formula & space group & theory & result \\
\hline
Pu2SeF4 & No. 166 & r2SCAN & DOS effective mass md* of the conduction band 2.4 m_e; NC (300 K) 9.6e+19 per cm³; energy offset of the next same-spin conduction band 0.21 eV; energy of the opposite-spin conduction band minimum above the CBM 1.62 eV; mh* 2.1 m_e; mh* (DOS) 2.3 m_e \\
LaYTe3 & No. 62 & r2SCAN+rVV10 & DOS effective mass md* of the conduction band 0.38 m_e; NC (300 K) 5.9e+18 per cm³; spacing of the two lowest CBs 0.43 eV; mh* 0.68 m_e; mh* (DOS) 1.3 m_e; effective density of states at the valence band edge at 300 K 3.6e+19 per cm³ \\
PdPtBr6 & No. 162 & r2SCAN+rVV10 & DOS effective mass md* of the conduction band 15 m_e; NC (300 K) 1.4e+21 per cm³; energy offset of the next same-spin conduction band 0.00 eV; mh* 5.5 m_e; mh* (DOS) 11 m_e; effective density of states at the valence band edge at 300 K 9.1e+20 per cm³ \\
C8H14CuN4O8 & No. 14 & r2SCAN+rVV10 & DOS effective mass md* of the conduction band 10 m_e; NC (300 K) 8.4e+20 per cm³; energy offset of the next same-spin conduction band 0.00 eV; energy of the opposite-spin conduction band minimum above the CBM 1.54 eV; mh* 42 m_e; mh* (DOS) 11 m_e \\